Calculated properties

crystal; space group; case; method; calculated band gap [eV]
TaAuAl(001) surface; P4/nmm; d_slab = 8.7 Å; HSE06; 0.0
In4SnTe5; I4/mmm; (001) surface, 15.5 Å film; r2SCAN; 0.0